First-principles data

CCSD(T)//PBE0-D3(BJ) predicts that the gas-phase reaction InCl2(StBu) → InCl2 + StBu (remark: not checked against measurements) has a bond dissociation enthalpy at 298 K of 283.9 kJ mol⁻¹.
CCSD(T)//PBE0-D3(BJ) gives the gas-phase reaction Hf(nPr)4 → Hf(nPr)3 + nPr (remark: not checked against measurements) a bond dissociation enthalpy at 298 K of 324.7 kJ mol⁻¹.
CCSD(T)//PBE0-D3(BJ) gives the gas-phase reaction MnCl3 → MnCl2 + Cl (remark: a large T1 diagnostic) a bond dissociation enthalpy at 298 K of 152.4 kJ mol⁻¹.
ωB97M(2)//PBE0-D3(BJ) gives the gas-phase reaction SeH(OH) → SeH + OH (remark: not checked against measurements) a bond dissociation enthalpy at 298 K of 261.6 kJ mol⁻¹.
ωB97M-V//PBE0-D3(BJ) gives the gas-phase reaction BMe2(OEt) → BMe2 + OEt (remark: not checked against measurements) a bond dissociation enthalpy at 298 K of 570.3 kJ mol⁻¹, a ΔG (298 K, 1 bar) of 512 kJ mol⁻¹, a ΔG (500 K, 1 bar) of 471 kJ mol⁻¹ and a ΔG (700 K, 1 bar) of 430 kJ mol⁻¹.
PBE0-D3(BJ) predicts that the gas-phase reaction Si3H8 → SiH2(SiH3) + SiH3 has a bond dissociation enthalpy at 298 K of 305.3 kJ mol⁻¹ and a reaction entropy at a temperature of 298 K and a pressure of 1 bar of 166 J/(mol K).
ωB97M(2)//PBE0-D3(BJ) gives the gas-phase reaction BMe2(OMe) → BMe2 + OMe (remark: not checked against measurements) a bond dissociation enthalpy at 298 K of 574.2 kJ mol⁻¹.
r²SCAN-D4//PBE0-D3(BJ) predicts that the gas-phase reaction AlCl2(NHMe) → AlCl2 + NHMe (remark: not checked against measurements) has a bond dissociation enthalpy at 298 K of 387.2 kJ mol⁻¹.
CCSD(T)//PBE0-D3(BJ) gives the gas-phase reaction Zr(NH2)2(NMe2)2 → Zr(NH2)2(NMe2) + NMe2 (remark: not checked against measurements) a bond dissociation enthalpy at 298 K of 367.6 kJ mol⁻¹.
ωB97M(2)//PBE0-D3(BJ) gives the gas-phase reaction Pt(nacnac)2 → Pt(nacnac) + nacnac (nacnac: N,N'-dimethyl-2,4-pentanediiminato) (remark: not checked against measurements) a bond dissociation enthalpy at 298 K of 437.8 kJ mol⁻¹.
ωB97M-V//PBE0-D3(BJ) predicts that the gas-phase reaction SnMe3(iPr-amd) → SnMe3 + iPr-amd (iPr-amd: N,N'-diisopropylacetamidinato) (remark: not checked against measurements) has a bond dissociation enthalpy at 298 K of 306.3 kJ mol⁻¹, a ΔG (298 K, 1 bar) of 244 kJ mol⁻¹, a ΔG (500 K, 1 bar) of 200 kJ mol⁻¹ and a ΔG (700 K, 1 bar) of 158 kJ mol⁻¹.
ωB97M-V//PBE0-D3(BJ) gives the gas-phase reaction RhI → Rh + I (remark: not checked against measurements; unsure, as CCSD(T) disagrees; spin-orbit coupling is treated only roughly; spin-contaminated; a ground state's spin is unsure) a bond dissociation enthalpy at 298 K of 260.2 kJ mol⁻¹, a ΔG (298 K, 1 bar) of 232 kJ mol⁻¹, a ΔG (500 K, 1 bar) of 214 kJ mol⁻¹ and a ΔG (700 K, 1 bar) of 195 kJ mol⁻¹.